{"formula": "Ag2Ru5", "sg": "I4/mmm", "xc": "DFT-r2SCAN", "density of states within about 0.2 eV of the Fermi level [states/eV per atom]": 1.012, "shear modulus (Hill average) [GPa]": 104.1, "Young's modulus (Hill average) [GPa]": 268.5, "elastic constant C11 [GPa]": 446.8, "elastic constant C12 [GPa]": 75.52, "elastic constant C13 [GPa]": 152.4}
{"formula": "Cd₂Sb₂O₇ (cadmium pyroantimonate)", "sg": "No. 12", "xc": "DFT-r2SCAN", "calculated band gap [eV]": 1.53}
{"formula": "GaCuNaBO₄", "sg": "No. 82", "xc": "MACE-MPA-0 (machine-learned potential)", "lowest optical phonon at the zone centre (negative if imaginary) [cm⁻¹]": 69.58}
{"formula": "ordered LiAlSe₁.₅Te₀.₅", "sg": "No. 5", "xc": "DFT-r2SCAN", "lowest optical phonon at the zone centre (negative if imaginary) [cm⁻¹]": 72.15, "mean electronic relative permittivity": 4.865, "long-wavelength refractive index (mean over directions)": 2.206}
{"formula": "In3BAl2Sb6", "sg": "Pmm2", "xc": "DFT-r2SCAN", "elastic Debye temperature [K]": 249.0}
{"formula": "AsTe", "sg": "No. 139", "xc": "PBEsol+SOC", "density of states within about 0.2 eV of the Fermi level [states/eV per atom]": 0.362, "mean Fermi velocity [10⁵ m/s]": 11.29}
{"formula": "Ba₂Zn₂GePb", "sg": "No. 38", "xc": "SG4", "density of states within about 0.4 eV of the Fermi level [states/eV per atom]": 0.415}
{"formula": "AuK₄I₂Cl", "sg": "No. 10", "xc": "DFT-r2SCAN", "energy of formation [eV per atom]": -1.51}